First-principles data

NbSi₄C₅ (space group P3m1) by hybrid DFT (HSE06) => D(E) averaged from about 0.2 eV below to about 0.2 eV above E_F 0.255 states/eV per atom
SrCo₂Al₃ (space group P6/mmm) by hybrid DFT (HSE06) (remark: doubtful) => D(E) averaged from about 0.2 eV below to about 0.2 eV above E_F 0.415 states/eV per atom
TiRuW₂N₄ (space group Pmm2) by optPBE-vdW => D(E) averaged from about 0.2 eV below to about 0.2 eV above E_F 0.458 states/eV per atom
Pt₂NiZn (space group Cmmm) by rSCAN => D(E) averaged from about 0.2 eV below to about 0.2 eV above E_F 0.899 states/eV per atom, mean Fermi speed 3.611 10⁵ m/s
Hf₂Ti₂CN₃ (space group Pmm2) by OFR2 => D(E) averaged from about 0.2 eV below to about 0.2 eV above E_F 0.365 states/eV per atom
Nb3HfCN3 (space group I4mm) by DFT (r2SCAN) => D(E) averaged from about 0.2 eV below to about 0.2 eV above E_F 0.459 states/eV per atom
V₅Mo (space group P-3m1), +2.4% equibiaxial strain in (0001) by HISS (remark: doubtful: it relaxed to a cell whose proportions differ from the given one's by over 8%) => D(E) averaged from about 0.2 eV below to about 0.2 eV above E_F 0.866 states/eV per atom, energy difference ΔE with respect to the unstrained lattice 7.493 meV per atom, mean biaxial stress (tension positive) 4.635 GPa
Ti₅MoCo₄ (space group P4/mmm), +0.75% equibiaxial strain in (110) by r2SCAN+rVV10 => D(E) averaged from about 0.2 eV below to about 0.2 eV above E_F 0.990 states/eV per atom, energy difference ΔE with respect to the unstrained lattice 1.261 meV per atom, mean biaxial stress (tension positive) 1.935 GPa